Simulation summary

crystal, space group, system, functional, remark, a-axis length [Å], b-axis lattice constant [Å], c lattice constant [Å]
In5Al, Fmmm, "Ga substituting for Al, 1 in 4", DFT (r2SCAN), "doubtful: the k-mesh, or the interpolation on it, may be too coarse", 9.566, 10.20, 12.59